Computed values

## Co(0001) (clean surface), surface Co atom (bonded to H and 9 Co; level with the adsorbate-free surface's top heavy atom; one of 6 alike) beside the adsorbed product of the step SiH2* → SiH* + H* (earlier: SiH4 dissociates at its bond to H, then the fragment gives H to the face), at a coverage of 1.19/nm²
RPBE ΔSCF on r2SCAN+rVV10 geometries results
remark: its lab check passed, but had no case like this; its calibration, in a metal, may not carry over; the product may have lower forms; about the mean of a spin-split line
E$_{B}$(Co 2p3/2) (E$_{F}$ = 0, calibrated to one experimental line): 778.16 eV

## α-cristobalite SiO2(101) with 4.9 single silanols per nm², Co atom (in C8H17CoN2; bonded to 2 N, and to 2 O of the surface) of the adsorbed product of the step O-H* + Co(iPr-amd)2 → O-Co(iPr-amd)* + HiPr-amd (iPr-amd = N,N'-diisopropylacetamidinato), coverage 0.61 per nm²
HSE06 ΔSCF on r2SCAN+rVV10 geometries results
remark: its lab check passed, but had no case like this; its calibration, in a metal, may not carry over; the product may have lower forms; less sure, as electrons probably drifted into a level that the hole pulls down; about the mean of a spin-split line; functionals disagree widely; less sure for a transition metal in a compound
Co 2p3/2 binding energy (referenced to the vacuum level of the adsorbate-free surface, calibrated to one measured line): 786.77 eV

## OH-terminated m-ZrO$_{2}$($\bar{1}$11) (4.5 bridging OH nm⁻²), Co atom (bonded to 5 C and Co; one of 2 alike) of intact adsorbed dicobalt hexacarbonyl tert-butylacetylene, at a coverage of 0.75/nm²
HSE06 ΔSCF on r2SCAN+rVV10 geometries results
remark: its lab check passed, but had no case like this; its calibration, in a metal, may not carry over; at best metastable, as a reacted form is lower; less sure, as electrons probably drifted into a level that the hole pulls down; less sure for a transition metal in a compound
Co 2p3/2 binding energy (referenced to the vacuum level of the adsorbate-free surface, calibrated to one measured line): 786.05 eV